Computed values

Within r2SCAN+rVV10, a full inhibitor layer of acetic acid (bound by AcOH → C2H3O2* + ½ H2) on clean (110) facet of W (1.48 nm² supercell, coverage of 7.4 molecules/nm²) is found to have an average O-W distance in the surface bonds of 2.08 angstrom, a mean net Bader charge of the largest adsorbed fragment per molecule of -0.70 e and a change in the cell's dipole moment from the uninhibited surface (positive if its positive end points outward) of 1.73 e Å.